Compound; Symmetry; Functional; Result
HfTi2Pd4Sb4; #121; GW (G0W0 from r2SCAN); calculated band gap 0.88 eV
La3ZnN; #221; r2SCAN+rVV10; "field gradient Vzz (La) -30.9 ×10²¹ V/m²; field gradient's asymmetry (La) 0.00; quadrupole coupling size (La) 154 MHz; highest NQR line (La) 32.9 MHz; field gradient Vzz (Zn) 0.00 ×10²¹ V/m²; field gradient Vzz (N) 0.00 ×10²¹ V/m²"
Mg2Ga2Se2S3; #164; r2SCAN+rVV10; distance to the next valence band 0.00 eV
LiBaAlF6; #14; DFT (r2SCAN); mean electron effective mass 0.59 electron masses
Mo2RuPd; #139; DFT (r2SCAN); "plasma frequency 6.95 eV; rms Fermi velocity 7.36 ×10⁵ m/s; resistivity times mean free path 7.83 ×10⁻¹⁶ Ω m²; lowest plasma frequency 6.08 eV; highest plasma frequency 7.35 eV; resistivity times mean free path along best axis 6.94 ×10⁻¹⁶ Ω m²"
Sr2CaLa; P4mm; DFT (r2SCAN); states at the Fermi level 0.77 per eV per atom
AuAsO3; #12; hybrid DFT (HSE06); "calculated least direct gap 0.34 eV; calculated band gap with spin-orbit coupling 0.29 eV; calculated least direct gap with spin-orbit coupling 0.29 eV"
SrSc2O4; #15; DFT (r2SCAN); "mean Bader charge (Sr) 1.61 e; mean Bader charge (Sc) 2.05 e; mean Bader charge (O) -1.43 e"